First-principles data

1. ordered InBr₀.₅Cl₀.₅ (Pmmn, #59), (4+4) SL: evGW0@r²SCAN theoretical band gap Eg 2.0 eV